First-principles data

Fe₇Ru (No. 225) / SevenNet-l3i5 (machine-learned potential) / bulk modulus: 169 GPa
MgAu₂Ga (No. 225), +2.4% isotropic strain within the (001) plane / r2SCAN+D4 / density of states within about 0.2 eV of the Fermi energy: 0.270 states/eV per atom
GeBi₂Te₄ (No. 166) / vdW-DF-C09 / reciprocal of the direction-averaged inverse hole effective mass: 0.059 m_e
Ba2Pt2Au2BiAsP2 (P4mm) / MACE-MPA-0 (machine-learned potential) / bulk modulus: 77 GPa
SrVF6 (Fm-3m) / PBEsol / C44: 6.45 GPa / highest spin magnetic moment among all atomic sites: 0.825 μ_B / polycrystalline Poisson's ratio ν (Hill average): 0.336
Mo₂S₂SeTe, two-dimensional crystal, in-plane εxx = εyy = +0.8% / HSE12s / spectral absorptance of the suspended film at a wavelength of 589 nm: 5.145 % / spectral absorptance of the suspended film at a wavelength of 193 nm: 15.39 %
WMo6 (C2/m), +1.6% biaxial strain in the (001) plane / r2SCAN / volume per atom: 16.0 Å3/atom
Gd₃SbO₃ (No. 12), at 20 GPa / HSE06 (remark: not the ground state) / calculated bandgap: 1.03 eV